First-principles data

Crystal, Symmetry, System, Functional, Calculated lowest direct bandgap [eV]
gallium monotelluride, -, "2D form, both in-plane lattice constants changed by +3%", DFT (r2SCAN), 1.617
ilmenite SnTiO3, -, -, r²SCANh, 2.307
monoclinic GeTi3O8, P2/m, -, GW (G₀W₀@PBE), 3.102
Y2AlGaN4, Pm, on the lattice of In2AlGaN4, DFT (PBE), 2.089